## Pd2AgZn [P4/mmm, No. 123], v_Ag^0 center, supercell size: 32 atoms, reference: pure elements
r²SCAN results
energy of formation: 1.42 eV

## Ti4CrPd3 [P4/mmm, No. 123], v_Cr^0 center, supercell size: 32 atoms, reference: pure elements
SevenNet-0 (machine-learned potential) results
energy of formation: 1.67 eV